DFT results

monoclinic Hf4S2Se5Te in Pm, As replacing Se (As_Se) (site 4 of 5), 1 in 20
functional: r2SCAN+D3(BJ)
substitution energy: 2.3 eV

1T-PtSe2 in P-3m1, Be substituting for Pt, 1 in 9
functional: OFR2
remark: doubtful: it includes the strain energy of another functional's geometry
substitution energy: 0.6 eV